Calculated properties

At the rev-vdW-DF2 level, PtAl (R-3m) shows an E_f of -0.80 eV/atom. Measurements on PtAl (P213) find a formation enthalpy of -47.95 kcal/mol (298 K). According to r²SCAN-L, W3NbSe8 (P-6m2) (remark: doubtful: it includes the strain energy of another functional's geometry) has an E_f of -0.65 eV/atom.